DFT results

## diamond cubic Si (space group Fd-3m), C on Si's site next to interstitial F, charge 0, spin 1/2, about Cs symmetry, nucleus: Si with 4 Si at 2.33 to 2.39 Å, 2.39 Å from the atom with the most spin, mean of 2 alike
DFT-HSE06 results
remark: this charge is never the stable one; probably depends on the cell's size
spin density integrated over the atom's Voronoi cell: 0.043 electrons
spin-up minus spin-down s occupation in the atom's PAW sphere: 0.006 electrons
p-orbital spin population in the atom's PAW sphere: 0.005 electrons
N_d↑ − N_d↓ in the atom's PAW sphere: 0.003 electrons